Computed values

- AuTh2N2H in R3m: r2SCAN+rVV10 formation energy per atom -1.30 eV/atom
- Pb2Ni2ZrSc in I-42d: r2SCAN meta-GGA formation energy per atom -0.47 eV/atom
- NiSmGe in P4/nmm: GGA-PBEsol formation energy per atom -0.75 eV/atom
- Ca2Sr4Se3Cl6 in P31m: r2SCAN+rVV10 formation energy per atom -2.64 eV/atom
- Ba2AuI2 in R-3m: vdW-DF3-opt2 formation energy per atom -1.25 eV/atom
- Mg3Na4Sb2O10 in P1: r2SCAN meta-GGA formation energy per atom -2.19 eV/atom
- CaBa2H6 in I4/mmm: r2SCAN meta-GGA formation energy per atom -0.58 eV/atom
- zirconium diselenide in P6_3/mmc: optB86b-vdW formation energy per atom -1.34 eV/atom